{"formula": "Mg₃HfPd₄", "sg": "Im-3m, cubic", "case": "wavelength: 633, thickness: 10", "xc": "PBEsol, from the optical spectrum", "plasma energy of the free electrons [eV]": 5.59}
{"formula": "Hg2AuSbF6", "sg": "P-31m", "xc": "r2SCAN+rVV10, from the optical spectrum", "plasma energy of the free electrons [eV]": 5.35}
{"formula": "YNiP", "sg": "I41md", "xc": "r2SCAN, from the optical spectrum", "plasma energy of the free electrons [eV]": 3.62}
{"formula": "TlCu₂Se₂", "sg": "I4/mmm, tetragonal", "xc": "r2SCAN+rVV10, from the optical spectrum", "plasma energy of the free electrons [eV]": 3.16}
{"formula": "K₃Pd₂AuH₇", "sg": "Pmmm, orthorhombic", "case": "wavelength: 633, thickness: 10", "xc": "r2SCAN+rVV10, from the optical spectrum", "plasma energy of the free electrons [eV]": 4.89}
{"formula": "Ti₂CdC", "sg": "P6₃/mmc, hexagonal", "xc": "r2SCAN+rVV10, from the optical spectrum", "plasma energy of the free electrons [eV]": 4.20}
{"formula": "Dy₃Sc₂S₆", "sg": "C2/m, monoclinic", "case": "wavelength: 555, thickness: 200", "xc": "PBEsol, from the optical spectrum", "plasma energy of the free electrons [eV]": 4.39}
{"formula": "TaNI", "sg": "Pmmn", "xc": "r2SCAN+rVV10, from the optical spectrum", "plasma energy of the free electrons [eV]": 3.47}